DFT results

AM05 run on Hf₂Pt₂Se₃S₅, two-dimensional crystal finished: theoretical Eg (direct) = 1.164 eV
r2SCAN run on ZnSiN2 (space group P3m1) (remark: doubtful: it includes the strain energy of another functional's geometry) finished: enthalpy of formation = -0.60 eV per atom
PBE run on RhCo (space group R-3m) finished: electronic DOS in a window of about ±0.2 eV centered on the Fermi energy = 1.488 states/eV per atom, Fermi-surface average of vF = 3.473 10⁵ m/s, spin polarization ratio near the Fermi energy = -32.93 %, largest local magnetic moment (spin contribution) = 1.876 μ_B
PBEsol run on hexagonal ZrN (space group #194), (0001) biaxial strain, ε = +1.5% finished: lowest q = 0 optical phonon frequency ν_opt (minus sign if imaginary) = 173.6 cm⁻¹
PBE run on trigonal B₃BiAsSb (space group #156) finished: volume per atom = 17.7 Å³/atom
MACE-MPA-0 (machine-learned potential) run on Ba2TiSnO6 (space group P4/mmm), -1% uniaxial strain along [001] finished: volume per atom = 13.8 Å³/atom
PET-MAD-S 1.6 (machine-learned potential) run on Cd2SeTe (space group P-4m2), +3% biaxial strain in the (001) plane (remark: without LO-TO splitting) finished: highest-frequency Γ mode without LO–TO splitting = 156 cm⁻¹
PBE+D3(BJ) run on Hg4SSe2Te (space group Amm2) finished: theoretical Eg = 0.00 eV
LDA run on rhombohedral InGa (space group #166) (remark: doubtful) finished: electronic DOS in a window of about ±0.2 eV centered on the Fermi energy = 0.355 states/eV per atom, Fermi-surface average of vF = 14.28 10⁵ m/s
PBEsol run on tetragonal K₂TaNbO₆ (space group #123) finished: volume per atom = 12.7 Å³/atom
PBEsol run on tetragonal Ru₂HgSi (space group #123), +1.2% [110] uniaxial strain finished: volume per atom = 14.6 Å³/atom
PBEsol run on tetragonal FePdCo₂ (space group #139), +2.4% biaxial strain parallel to (001), zero out-of-plane strain finished: net magnetization = 1.66 μ_B/atom
rVV10 run on TaSiCSn (space group P3m1) finished: volume per atom = 17.1 Å³/atom
PBE+U run on tetragonal GdOs₄Sn₆ (space group #121) finished: largest local magnetic moment (spin contribution) = 6.910 μ_B
SCAN run on monoclinic Ga₄P₃As (space group #8), -3% [010] uniaxial strain finished: directionally averaged hole effective mass (harmonic mean) = 0.193 mₑ
LDA run on Ge3N4 (space group P31c), +2% biaxial strain in the (0001) plane, other dimensions held (remark: doubtful) finished: directionally averaged hole effective mass (harmonic mean) = 1.362 mₑ
PET-MAD-S 1.6 (machine-learned potential) run on monoclinic ZnGeN₂ (space group #14), +2% [100] uniaxial strain finished: ΔE vs. the undeformed cell = 2.800 meV per atom, applied uniaxial stress (σ > 0 for tension) = 3.795 GPa
r2SCAN run on tetragonal Ba₂InTaO₆ (space group #123) finished: enthalpy of formation = -2.91 eV per atom
PBE run on trigonal InGa₂Al₃N₆ (space group #156) finished: directionally averaged hole effective mass (harmonic mean) = 0.735 mₑ
PBE run on monoclinic Cd₅S₂Se₃ (space group #12) (remark: doubtful) finished: electronic DOS in a window of about ±0.2 eV centered on the Fermi energy = 0.091 states/eV per atom
PBE run on PbSi7C8 (space group P3m1) (remark: doubtful: it includes the strain energy of another functional's geometry) finished: enthalpy of formation = 0.11 eV per atom
mBJ run on tetragonal Ca₂HfZrO₆ (space group #123) finished: CBM effective mass = 0.65 mₑ
PBE run on orthorhombic HfSnS₄ (space group #65) finished: electronic DOS in a window of about ±0.2 eV centered on the Fermi energy = 0.077 states/eV per atom
optB88-vdW run on trigonal Ga₄TeSeS₂ (space group #156) finished: CBM effective mass = 0.14 mₑ
PET-MAD-S 1.6 (machine-learned potential) run on cubic Ga₄AsSb₃ (space group #215) finished: bulk modulus K = 52 GPa
PBE run on fluorite-type CoSi₂ (space group #225) finished: lowest q = 0 optical phonon frequency ν_opt (minus sign if imaginary) = 324.7 cm⁻¹
PBEsol run on InSbSe₂Te, two-dimensional crystal (remark: doubtful) finished: valence band maximum below the vacuum level = 5.58 eV
PET-OMat-S (machine-learned potential) run on orthorhombic Cs₂SnBr₃I₃ (space group #42), +1.5% shear, axes [001] and [010] finished: ΔE vs. the undeformed cell = 0.148 meV per atom, shear component of the stress tensor = 0.068 GPa
MACE-MPA-0 (machine-learned potential) run on orthorhombic TiZrO₄ (space group #65) finished: relative energy vs. the R3̄m polymorph = -121.4 meV per atom
r2SCAN run on KAgBr2 (space group P-3m1), +1.5% biaxial strain in the (0001) plane, other dimensions held finished: theoretical Eg (direct) = 2.896 eV
PBEsol run on AuCu3-type YIn₃ (space group #221) finished: bulk modulus K = 64 GPa
r2SCAN run on Ti₃C₂Si MAX phase, (0001) biaxial strain, ε = +1.6% finished: electronic DOS in a window of about ±0.4 eV centered on the Fermi energy = 0.297 states/eV per atom